First-principles data

According to r²SCAN, TiSr2BaO5 (space group Immm) has a mean Bader charge on barium atoms of 1.56 e, a mean Bader charge on strontium atoms of 1.55 e, a mean Bader charge on titanium atoms of 2.30 e and a mean Bader charge on oxygen atoms of -1.39 e.
According to r²SCAN+rVV10, AlBiSe3 (space group Ama2) has an EFG tensor eigenvalue Vzz for Bi of -3.99 ×10²¹ V/m², an EFG asymmetry parameter η at the Bi site of 0.71, a magnitude of e²qQ/h at the Bi site of 40.7 MHz, a maximum bismuth nuclear quadrupole resonance (NQR) frequency of 6.50 MHz, an EFG tensor eigenvalue Vzz for Al of -2.03 ×10²¹ V/m² and an EFG asymmetry parameter η at the Al site of 0.43.
At the r²SCAN level, GaPt2YGe (space group P4/nmm) shows a per-atom electron population of the occupied Y(4d) states of 2.0, a mean energy of the filled yttrium 4d states measured from the Fermi level of -2.74 eV, a per-atom electron population of the occupied Pt(5d) states of 9.0, a mean energy of the filled platinum 5d states measured from the Fermi level of -3.96 eV, a per-atom electron population of the occupied Ga(4s) states of 1.1 and a mean energy of the filled gallium 4s states measured from the Fermi level of -7.07 eV.
According to r²SCAN+rVV10, InGa2Sb3 (space group Cc) has an electron effective mass at 3° from c* of 0.026 m₀ and a me* perpendicular to that axis of 0.027 m₀.
According to r²SCAN+U shifted to the HSE06 gap, SrMnP2O7 (space group P21/c) has an index of refraction at 589 nm for light polarized perpendicular to the ab-plane of 1.64, a refractive index n along [010] at λ = 589 nm of 1.64 and an index of refraction along a at a wavelength of 589 nm of 1.66.
At the r²SCAN level, SnIrRhHf (space group I-4m2) shows an ε″ (interband, 0.5 eV) of 47, an ε″ (interband, 0.75 eV) of 24, an ε″ (interband, 1 eV) of 21, an ε″ (interband, 1.25 eV) of 27, an ε″ (interband, 1.5 eV) of 27 and an ε″ (interband, 2 eV) of 19.
At the r²SCAN level, MoTa8 (space group I4/mmm) (remark: metallic, and in good metals electrons carry most of the heat) shows a Pugh ratio (K/G) of 2.97, a compressional wave velocity of 4.36 km s⁻¹, a transverse speed of sound of 2.10 km s⁻¹, an average speed of sound of 2.36 km s⁻¹, a ΘD of 269 K and a minimal lattice thermal conductivity (k_min) of 0.70 W/(m K).
At the r²SCAN level, FeRh5Al4 (space group P4/mmm) shows a volume per atom of 13.2 Å³/atom.
According to r²SCAN, Li2Mg3Au2Cd (space group P-4m2) has a σ_abs/V for a small spherical nanoparticle in water at λ = 400–700 nm of 33 μm²/μm³ and a σ_abs/V for a small spherical nanoparticle in water at λ = 700–1350 nm of 1.6 μm²/μm³.
At the r²SCAN+rVV10 level, C8H3NOS2 (space group P21/c) shows a heat of formation of 0.02 eV/atom.
At the r²SCAN level, In2Rh3Nb (space group P4/mmm) shows a ρλ figure of merit along the worst transport axis of 12.9 ×10⁻¹⁶ Ω m².
At the r²SCAN+rVV10 level, ZrTbSb (space group I4/mmm) shows a density of states at the Fermi level of 0.94 per eV per atom.